DFT results

compound	symmetry	method	result
four-coordinate vacancy next to Sn in HfO2 (Δμ(O) = −3 eV)	-	r2SCAN (Freysoldt)	depth of the first electron 2.25 eV; relaxation energy of the first electron 1.58 eV; optical depth of the first electron 3.83 eV
Ba2TeI3	No. 2	r2SCAN+rVV10	density 5.09 g/cm³; energy above competing phases 22 meV/atom; cohesive energy 3.79 eV/atom
SiC: 4H-SiC with 3 C and 1 O added, and 2 Si removed, structure 8b4dd2	-	PBEsol	energy from the start -5.60 eV
Ca2(CN2)Cl2	No. 12	r2SCAN	energy of formation -1.78 eV per atom